DFT results

We ran LDA on niobium nitride (NbN) in #109 and found that its theoretical minimum direct band gap is 0.642 eV.
When spinel Ga₂MnO₄ is calculated with r2SCAN, the atomic volume is 11 A^3/atom.
We ran PBEsol on hafnium niobium titanium carbide (HfNb₂TiC₄) in #12 (+2.4% biaxial strain in the (001) plane) and found that its density of states within about 0.2 eV of the Fermi energy is 0.333 states/eV per atom, its strain energy per atom is 23.59 meV/atom and its mean in-plane stress σ∥ (positive = tensile) is 13.97 GPa.
When WVGe2Si2 in P4mm is calculated with LAK, the theoretical bandgap energy is 0.0 eV.
We ran PBE on a 2D sheet of ReSTe (remark: doubtful) and found that its workfunction is 3.8 eV.
We ran r2SCAN on a 2D sheet of GaIn₃Se₃S (-0.75% biaxial strain in its plane) (remark: without LO-TO splitting) and found that its highest Γ-point phonon frequency is 303 1/cm.
When InBAs₂ in #160 is calculated with LDA, the atomic volume is 20 A^3/atom.
We ran LDA on titanium hafnium vanadium oxide (TiHf₂VO₈) in #47 (on the lattice of TiHf2NbO8) and found that its magnetization M is 0.1 Bohr magnetons per atom.